Simulation summary

Q: What does r2SCAN+rVV10 give for the pristine monoclinic ZrO<sub>2</sub>(-111) slab after swapping 3.0 O atoms per nm² for 2 Cl atoms each (surface unit cell of 1.33 nm²) (remark: from a provisional projection)?
A: The mean Cl-Zr ICOHP for added chlorine bonded to 2 Zr is -2.87 eV and the mean BO(Cl–Zr) by ICOBI, added Cl bonded to 2 Zr is 0.46.